An In atom (neighbours O at 2.03, 2.10, 2.10, 2.20 and 2.34 Å; nearest metal Ga at 3.19 Å; 2.36 Å from the defect) at an O vacancy (charge +2; the missing O was bonded to 2 In and 2 Ga; nearest metals Ga at 2.2 Å, Ga at 2.3 Å, In at 2.3 Å, In at 2.4 Å and Ga at 3.6 Å) in amorphous In-Ga mixed oxide with a molar In-to-Ga ratio of 3:1 was studied in LAK ΔSCF on r2SCAN geometries (remark: not checked against measurements; a learned potential made the glass; without the cell's charged background, about 0.2 eV higher per unit of positive charge), where its core-level In 3d binding-energy shift (relative to its element's mean in the defect-free film) equals 0.46 eV. An In atom (with a share of the trapped electrons; neighbours O at 2.12, 2.22 and 2.29 Å; nearest metal Ga at 2.73 Å; 1.62 Å from the defect) at an O vacancy holding one H (charge -1; as H on metal; the missing O was bonded to 2 In and 1 Ga; nearest metals Ga at 1.6 Å, In at 1.6 Å, In at 2.8 Å, Ga at 3.2 Å and Zn at 3.5 Å) in amorphous 2:1:2 indium-gallium-zinc oxide was studied in LAK ΔSCF on r2SCAN geometries (remark: not checked against measurements; a learned potential made the glass; it may ionize in a larger cell; metals trap two of the electrons, and in HSE06 such forms are almost never as stable as charge +1; without the cell's charged background, about 0.2 eV higher per unit of positive charge), where its core-level In 3d binding-energy shift (relative to its element's mean in the defect-free film) equals -0.28 eV. An In atom (with a share of the trapped electrons; neighbours O at 2.11, 2.34, 2.43 and 2.64 Å; nearest metal In at 2.97 Å; 1.62 Å from the defect) at an O vacancy holding one H (charge -1; as H on metal; the missing O was bonded to 3 In and 1 Zn; nearest metals In at 1.6 Å, In at 2.0 Å, Zn at 2.1 Å, In at 2.7 Å and In at 3.4 Å) in amorphous 5:1:3 indium-gallium-zinc oxide was studied in r2SCAN ΔSCF (remark: not checked against measurements; a learned potential made the glass; it may ionize in a larger cell; metals trap two of the electrons, and in HSE06 such forms are almost never as stable as charge +1; without the cell's charged background, about 0.2 eV higher per unit of positive charge), where its core-level In 3d binding-energy shift (relative to its element's mean in the defect-free film) equals -0.03 eV. Within HSE06 ΔSCF on r2SCAN geometries, an In atom (with a share of the trapped electrons; neighbours O at 2.18, 2.19 and 2.36 Å; nearest metal Zn at 3.01 Å; 2.35 Å from the defect) at an O vacancy holding one H (charge -1; as H on metal; the missing O was bonded to 4 In; nearest metals In at 1.9 Å, In at 2.1 Å, In at 2.4 Å, In at 2.9 Å and Ga at 3.5 Å) in amorphous 3:2:1 indium-gallium-zinc oxide (remark: not checked against measurements; a learned potential made the glass; it may ionize in a larger cell; metals trap two of the electrons, and in HSE06 such forms are almost never as stable as charge +1; without the cell's charged background, about 0.2 eV higher per unit of positive charge) is found to have a core-level In 3d binding-energy shift (relative to its element's mean in the defect-free film) of -1.13 eV. Within r2SCAN ΔSCF, an In atom (with a share of the trapped electrons; neighbours O at 2.16, 2.20, 2.21 and 2.22 Å; nearest metal In at 2.88 Å; 1.73 Å from the defect) at an O vacancy (charge 0; the missing O was bonded to 3 In; nearest metals In at 1.6 Å, In at 1.7 Å, In at 2.0 Å and In at 3.8 Å) in amorphous In-Zn mixed oxide with a molar In-to-Zn ratio of 5:1 (remark: not checked against measurements; a learned potential made the glass) is found to have a core-level In 3d binding-energy shift (relative to its element's mean in the defect-free film) of 0.39 eV. Within LAK ΔSCF on r2SCAN geometries, an In atom (with a share of the trapped electrons; neighbours O at 2.13, 2.24, 2.25, 2.26 and 2.31 Å; nearest metal In at 2.89 Å; 2.47 Å from the defect) at an O vacancy holding one H (charge -1; as H on metal; the missing O was bonded to 4 In; nearest metals In at 2.1 Å, In at 2.1 Å, In at 2.5 Å, In at 2.6 Å and In at 2.8 Å) in amorphous 3:1:1 indium-gallium-zinc oxide (remark: not checked against measurements; a learned potential made the glass; it may ionize in a larger cell; metals trap two of the electrons, and in HSE06 such forms are almost never as stable as charge +1; without the cell's charged background, about 0.2 eV higher per unit of positive charge) is found to have a core-level In 3d binding-energy shift (relative to its element's mean in the defect-free film) of -0.44 eV. An In atom (bonded to 5 O at 2.03 to 2.20 Å; 4.3 Å from the defect's centre; 1.4 Å into the amorphous InGaZnO4 from the interface) at an O vacancy with added H (charge +3; 0.3 Å into the amorphous InGaZnO4 from the interface) in a stack of amorphous SiO2 on amorphous InGaZnO4 (model 2) was studied in HSE06 ΔSCF (remark: atoms' shifts narrowly missed their lab check; one small model of the interface; includes a wider rearrangement of the stack; atoms move off their sites; the passivant doesn't stay bonded at the defect), where its core-level In 3d binding-energy shift (relative to the same atom without the defect) equals 0.96 eV. Within r2SCAN ΔSCF, a metal with a share of the trapped electrons at an O vacancy holding one H (charge -1; with two electrons trapped on metals) in amorphous InGaZnO4 quenched at 270 K/ps (remark: not checked against measurements; a learned potential made the glass; without the cell's charged background, about 0.2 eV higher per unit of positive charge; most sites may ionize in a larger cell; some sites aren't minima in HSE06; most sites include a lasting rearrangement of the glass; most sites are probably less stable than at charge +1) is found to have a core-level In 3d binding-energy shift (relative to its element's mean in the defect-free film, mean over 28 sites where that is In) of -0.35 eV, a core-level In 3d binding-energy shift (relative to its element's mean in the defect-free film, lowest of 28 sites where that is In) of -0.99 eV, a core-level In 3d binding-energy shift (relative to its element's mean in the defect-free film, highest of 28 sites where that is In) of 0.43 eV, a core-level In 3d binding-energy shift (relative to its element's mean in the defect-free film, mean over the 10 sites where it's bonded to 3 O) of -0.31 eV, a core-level In 3d binding-energy shift (relative to its element's mean in the defect-free film, mean over the 9 sites where it's bonded to 4 O) of -0.41 eV and a core-level In 3d binding-energy shift (relative to its element's mean in the defect-free film, mean over the 7 sites where it's bonded to 5 O) of -0.46 eV. An In atom (bonded to 5 O at 2.06 to 2.19 Å; 2.3 Å from the defect's centre; 2.1 Å into the amorphous InGaZn4O7 from the interface) at an O vacancy (charge 0; 1.4 Å into the amorphous InGaZn4O7 from the interface) in a stack of a-Al2O3 on a-InGaZn4O7 was studied in r2SCAN ΔSCF on HSE06 geometries (remark: atoms' shifts narrowly missed their lab check; one small model of the interface), where its core-level In 3d binding-energy shift (relative to the same atom without the defect) equals 0.09 eV. Within r2SCAN ΔSCF, an In atom (neighbours O at 2.08, 2.16, 2.20 and 2.29 Å; H at 1.79 Å; nearest metal In at 3.01 Å; 1.79 Å from the defect) at an O vacancy holding two H (charge 0; as two H on metals; the missing O was bonded to 4 In; nearest metals In at 2.1 Å, In at 2.2 Å, In at 2.5 Å, In at 2.5 Å and Ga at 3.6 Å) in amorphous 3:1:2 indium-gallium-zinc oxide (remark: not checked against measurements; a learned potential made the glass) is found to have a core-level In 3d binding-energy shift (relative to its element's mean in the defect-free film) of 0.20 eV. An In atom (bonded to 3 O at 2.30 to 2.34 Å; 2.8 Å from the defect's centre; 0.1 Å into the amorphous InGaZnO4 from the interface) at an O vacancy (charge 0; 1.9 Å into the amorphous HfO2 from the interface) in a stack of a-HfO2 on a-InGaZnO4 was studied in r2SCAN ΔSCF on HSE06 geometries (remark: atoms' shifts narrowly missed their lab check; one small model of the interface; includes a wider rearrangement of the stack; atoms move off their sites; the carrier is trapped on other atoms nearby), where its core-level In 3d binding-energy shift (relative to the mean line inside the amorphous InGaZnO4 without the defect) equals -0.87 eV. An In atom (neighbours O at 2.05, 2.05, 2.12, 2.16 and 2.31 Å; nearest metal Zn at 2.89 Å; 2.26 Å from the defect) at an O vacancy (charge +2; the missing O was bonded to 3 In and 1 Zn; nearest metals In at 2.3 Å, Zn at 2.4 Å, In at 2.7 Å, In at 2.8 Å and In at 3.0 Å) in amorphous In-Zn mixed oxide with a molar In-to-Zn ratio of 2:1 was studied in r2SCAN ΔSCF (remark: not checked against measurements; a learned potential made the glass; includes a lasting rearrangement of the glass; without the cell's charged background, about 0.2 eV higher per unit of positive charge), where its core-level In 3d binding-energy shift (relative to its element's mean in the defect-free film) equals 0.33 eV. Within r2SCAN ΔSCF, an In atom (neighbours O at 2.03, 2.06, 2.10, 2.17 and 2.36 Å; nearest metal Zn at 3.00 Å; 1.95 Å from the defect) at an O vacancy (charge +2; the missing O was bonded to 2 In and 2 Zn; nearest metals Zn at 1.9 Å, In at 1.9 Å, Zn at 2.0 Å, In at 2.5 Å and Zn at 3.0 Å) in amorphous In-Zn mixed oxide with a molar In-to-Zn ratio of 1:2 (remark: not checked against measurements; a learned potential made the glass; without the cell's charged background, about 0.2 eV higher per unit of positive charge) is found to have a core-level In 3d binding-energy shift (relative to its element's mean in the defect-free film) of 0.35 eV. Within LAK ΔSCF on r2SCAN geometries, an In atom (neighbours O at 2.15, 2.24, 2.25, 2.26 and 2.33 Å; H at 1.77 Å; nearest metal Ga at 3.29 Å; 1.77 Å from the defect) at interstitial H (charge -1; as H on metal; nearest metals In at 1.8 Å, Ga at 2.3 Å, Ga at 2.5 Å, In at 3.0 Å and In at 3.1 Å) in amorphous In-Ga oxide (In:Ga = 1:2) (remark: not checked against measurements; a learned potential made the glass; usually not the lowest form at this charge; without the cell's charged background, about 0.2 eV higher per unit of positive charge) is found to have a core-level In 3d binding-energy shift (relative to its element's mean in the defect-free film) of -0.18 eV. An In atom (bonded to 5 O at 2.03 to 2.25 Å; 3.2 Å from the defect's centre; 5.1 Å into the amorphous In3GaZn2O8 from the interface) at an O vacancy with added 2 H (charge +4; 2.3 Å into the amorphous In3GaZn2O8 from the interface) in a stack of a-Al2O3 on a-In3GaZn2O8 was studied in r2SCAN ΔSCF on HSE06 geometries (remark: atoms' shifts narrowly missed their lab check; one small model of the interface; includes a wider rearrangement of the stack; an unsure alignment; the passivant doesn't stay bonded at the defect; the defect has rebonded away from its first site), where its core-level In 3d binding-energy shift (relative to the mean line inside the amorphous In3GaZn2O8 without the defect) equals 1.05 eV. Within LAK ΔSCF on r2SCAN geometries, an In atom (neighbours O at 2.01, 2.03, 2.07 and 2.11 Å; nearest metal Zn at 2.96 Å) in amorphous In-Ga-Zn oxide (In:Ga:Zn = 1:3:6) (defect-free, quenched sample 7) (remark: not checked against measurements; a learned potential made the glass) is found to have a core-level In 3d binding-energy shift (relative to its element's mean in the defect-free film) of 0.32 eV. An In atom (neighbours O at 2.00, 2.05, 2.07 and 2.19 Å; nearest metal In at 3.13 Å; 2.56 Å from the defect) at an O vacancy (charge +2; the missing O was bonded to 4 In; nearest metals In at 2.2 Å, In at 2.6 Å, In at 2.7 Å, In at 2.8 Å and In at 3.6 Å) in amorphous In2O3 was studied in r2SCAN ΔSCF (remark: not checked against measurements; a learned potential made the glass; includes a lasting rearrangement of the glass; without the cell's charged background, about 0.2 eV higher per unit of positive charge), where its core-level In 3d binding-energy shift (relative to its element's mean in the defect-free film) equals 0.34 eV. Within HSE06 ΔSCF on r2SCAN geometries, an In atom (with a share of the trapped electrons; neighbours O at 2.07, 2.14, 2.15 and 2.61 Å; nearest metal Ga at 2.65 Å; 1.69 Å from the defect) at an O vacancy with one H 3.2 Å away (charge -1; as H on metal; the missing O was bonded to 1 In and 2 Ga; the metals nearest to the vacant site are In at 1.7 Å, Ga at 1.7 Å, Ga at 2.2 Å, Ga at 2.6 Å and Ga at 3.5 Å) in amorphous In-Ga mixed oxide with a molar In-to-Ga ratio of 1:1 (remark: not checked against measurements; a learned potential made the glass; metals trap two of the electrons, and in HSE06 such forms are almost never as stable as charge +1; includes a lasting rearrangement of the glass; without the cell's charged background, about 0.2 eV higher per unit of positive charge) is found to have a core-level In 3d binding-energy shift (relative to its element's mean in the defect-free film) of -0.35 eV. An In atom (bonded to 2 O at 2.06 to 2.32 Å and 2 P at 2.52 to 2.55 Å; 2.6 Å from the defect's centre; 0.8 Å into the InP from the interface) at interstitial H (charge +1; at the interface) in a stack of HfO2 on In-terminated InP(001) was studied in PBEsol ΔSCF on HSE06 geometries (remark: atoms' shifts narrowly missed their lab check; one small model of the interface), where its core-level In 3d binding-energy shift (relative to the mean line inside the InP without the defect) equals 0.29 eV, its initial-state part of the In 3d shift (relative to the mean line inside the InP without the defect) equals 0.01 eV and its final-state (screening) part of the In 3d shift (relative to the mean line inside the InP without the defect) equals 0.28 eV. Within LAK ΔSCF on r2SCAN geometries, an In atom (with a share of the trapped electrons; neighbours O at 2.12, 2.18, 2.28 and 2.30 Å; nearest metal Zn at 2.86 Å; 1.71 Å from the defect) at an O vacancy with one H 2.4 Å away (charge -1; as H on metal; the missing O was bonded to 1 In and 3 Zn; the metals nearest to the vacant site are In at 1.7 Å, Zn at 1.8 Å, Zn at 2.0 Å, Zn at 2.3 Å and In at 3.3 Å) in amorphous In-Zn oxide (In:Zn = 1:3) (remark: not checked against measurements; a learned potential made the glass; it may ionize in a larger cell; metals trap two of the electrons, and in HSE06 such forms are almost never as stable as charge +1; without the cell's charged background, about 0.2 eV higher per unit of positive charge) is found to have a core-level In 3d binding-energy shift (relative to its element's mean in the defect-free film) of -0.91 eV. An In atom (with a share of the trapped electrons; neighbours O at 2.19, 2.26, 2.28, 2.33 and 2.39 Å; nearest metal Zn at 2.76 Å; 1.8 Å from the defect) at an O vacancy (charge 0; the missing O was bonded to 1 In and 2 Zn; nearest metals Zn at 1.8 Å, In at 1.8 Å, Zn at 1.8 Å, In at 3.4 Å and In at 3.4 Å) in amorphous 1:3:2 indium-gallium-zinc oxide was studied in LAK ΔSCF on r2SCAN geometries (remark: not checked against measurements; a learned potential made the glass), where its core-level In 3d binding-energy shift (relative to its element's mean in the defect-free film) equals -0.34 eV. Within r2SCAN ΔSCF, an In atom (neighbours O at 2.11, 2.11, 2.12, 2.18 and 2.18 Å; nearest metal Zn at 3.02 Å; 2.19 Å from the defect) at an O vacancy (charge +2; the missing O was bonded to 2 In and 2 Zn; nearest metals Zn at 2.1 Å, In at 2.2 Å, In at 2.3 Å, Zn at 2.4 Å and Zn at 3.2 Å) in amorphous 5:1:6 indium-gallium-zinc oxide (remark: not checked against measurements; a learned potential made the glass; without the cell's charged background, about 0.2 eV higher per unit of positive charge) is found to have a core-level In 3d binding-energy shift (relative to its element's mean in the defect-free film) of 0.09 eV. Within PBEsol ΔSCF on r2SCAN geometries, the Si–In complex (Si_Ga–In_Ga) in β-Ga2O3 (charge +1, on the Ga site with 6 O at 1.94 to 2.07 Å and the Ga site with 4 O at 1.84 to 1.87 Å, atom: In with 6 O at 2.08 to 2.19 Å, part of the defect) (remark: such values missed their lab check, which had only other elements) is found to have a core-level In 3d binding-energy shift (relative to In on Ga's site at charge 0) of 0.48 eV. An In atom (with a share of the trapped electrons; neighbours O at 2.18, 2.24, 2.30 and 2.30 Å; nearest metal Zn at 3.05 Å; 1.75 Å from the defect) at an O vacancy (charge 0; the missing O was bonded to 2 In and 1 Zn; nearest metals In at 1.7 Å, In at 2.2 Å, Zn at 2.4 Å, In at 3.0 Å and In at 3.1 Å) in amorphous 2:1:3 indium-gallium-zinc oxide was studied in LAK ΔSCF on r2SCAN geometries (remark: not checked against measurements; a learned potential made the glass), where its core-level In 3d binding-energy shift (relative to its element's mean in the defect-free film) equals -0.29 eV. Within LAK ΔSCF on r2SCAN geometries, an In atom (neighbours O at 2.17, 2.20, 2.21, 2.29 and 2.31 Å; H at 1.81 Å; nearest metal In at 3.36 Å; 1.81 Å from the defect) at interstitial H (charge -1; as H on metal; nearest metals In at 1.8 Å, In at 2.6 Å, In at 2.9 Å, In at 3.0 Å and In at 3.1 Å) in amorphous 10:1:1 indium-gallium-zinc oxide (remark: not checked against measurements; a learned potential made the glass; the structure isn't a minimum in HSE06; usually not the lowest form at this charge; without the cell's charged background, about 0.2 eV higher per unit of positive charge) is found to have a core-level In 3d binding-energy shift (relative to its element's mean in the defect-free film) of -0.42 eV. Within r2SCAN ΔSCF, an In atom (with a share of the trapped electrons; neighbours O at 2.19, 2.23, 2.25, 2.36 and 2.62 Å; nearest metal Zn at 2.95 Å; 1.92 Å from the defect) at an O vacancy (charge 0; the missing O was bonded to 1 In and 3 Zn; nearest metals In at 1.9 Å, Zn at 2.0 Å, Zn at 2.3 Å, Zn at 2.4 Å and In at 2.9 Å) in amorphous In-Zn mixed oxide with a molar In-to-Zn ratio of 1:1 (remark: not checked against measurements; a learned potential made the glass; it may ionize in a larger cell) is found to have a core-level In 3d binding-energy shift (relative to its element's mean in the defect-free film) of -0.51 eV. An In atom (neighbours O at 2.06, 2.11, 2.15, 2.37 and 2.57 Å; H at 1.85 Å; nearest metal Ga at 3.28 Å; 1.85 Å from the defect) at interstitial H (charge -1; as H on metal; nearest metals In at 1.9 Å, In at 1.9 Å, Ga at 2.6 Å, In at 3.2 Å and Ga at 3.3 Å) in amorphous In-Ga mixed oxide with a molar In-to-Ga ratio of 2:1 was studied in LAK ΔSCF on r2SCAN geometries (remark: not checked against measurements; a learned potential made the glass; usually not the lowest form at this charge; includes a lasting rearrangement of the glass; without the cell's charged background, about 0.2 eV higher per unit of positive charge), where its core-level In 3d binding-energy shift (relative to its element's mean in the defect-free film) equals -0.28 eV. An In atom (bonded to 5 O at 2.07 to 2.24 Å; 3.1 Å from the defect's centre; 3.3 Å into the amorphous In2O3 from the interface) at an O vacancy with added N (charge +4; spin moment 1 μB; 0.3 Å into the amorphous In2O3 from the interface) in a stack of amorphous HfO2 on amorphous In2O3 was studied in r2SCAN ΔSCF on HSE06 geometries (remark: atoms' shifts narrowly missed their lab check; one small model of the interface; the mean of any spin-split line; includes a wider rearrangement of the stack; atoms move off their sites), where its core-level In 3d binding-energy shift (relative to the same atom without the defect) equals 0.89 eV. Within r2SCAN ΔSCF on HSE06 geometries, an In atom (bonded to 6 O at 2.03 to 2.36 Å; bonded to the added O; 0.9 Å into the amorphous In3GaZn2O8 from the interface) at interstitial O (charge -2; 0.7 Å into the amorphous HfO2 from the interface) in a stack of a-HfO2 on a-In3GaZn2O8 (remark: atoms' shifts narrowly missed their lab check; one small model of the interface; includes a wider rearrangement of the stack) is found to have a core-level In 3d binding-energy shift (relative to the same atom without the defect) of -0.86 eV. A metal with a share of the trapped electrons at interstitial H (charge -1; with two electrons trapped on metals) in amorphous 2:1:1 indium-gallium-zinc oxide was studied in LAK ΔSCF on r2SCAN geometries (remark: not checked against measurements; a learned potential made the glass; without the cell's charged background, about 0.2 eV higher per unit of positive charge; most sites may ionize in a larger cell; some sites aren't minima in HSE06; most sites include a lasting rearrangement of the glass; most sites are probably less stable than at charge +1), where its core-level In 3d binding-energy shift (relative to its element's mean in the defect-free film, mean over 45 sites where that is In) equals -0.41 eV, its core-level In 3d binding-energy shift (relative to its element's mean in the defect-free film, lowest of 45 sites where that is In) equals -1.00 eV, its core-level In 3d binding-energy shift (relative to its element's mean in the defect-free film, highest of 45 sites where that is In) equals 0.22 eV, its core-level In 3d binding-energy shift (relative to its element's mean in the defect-free film, mean over the 10 sites where it's bonded to 3 O) equals -0.29 eV, its core-level In 3d binding-energy shift (relative to its element's mean in the defect-free film, mean over the 24 sites where it's bonded to 4 O) equals -0.41 eV and its core-level In 3d binding-energy shift (relative to its element's mean in the defect-free film, mean over the 11 sites where it's bonded to 5 O) equals -0.53 eV. Within r2SCAN ΔSCF on HSE06 geometries, an In atom (bonded to 6 O at 2.06 to 2.43 Å; 2.4 Å from the defect's centre; 5.3 Å into the amorphous InGa3Zn2O8 from the other interface) at an O vacancy (charge +2; 6.5 Å into the amorphous InGa3Zn2O8 from the interface) in a stack of amorphous Al2O3 on amorphous InGa3Zn2O8 (remark: atoms' shifts narrowly missed their lab check; one small model of the interface; includes a wider rearrangement of the stack; atoms move off their sites) is found to have a core-level In 3d binding-energy shift (relative to the same atom without the defect) of 0.43 eV. An In atom (bonded to 2 O at 2.14 to 2.21 Å and 2 As at 2.57 to 2.61 Å; 3.1 Å from the defect's centre; 0.6 Å into the In0.5Ga0.5As from the interface) at an O vacancy (charge 0; at the interface) in a stack of Al2O3 on cation-terminated In0.5Ga0.5As(001) was studied in HSE06 ΔSCF (remark: atoms' shifts narrowly missed their lab check; one small model of the interface; the alloy is an ordered stand-in; includes a wider rearrangement of the stack; its carriers may lie in a trap of the stack's own; atoms move off their sites), where its core-level In 3d binding-energy shift (relative to the same atom without the defect) equals 0.23 eV.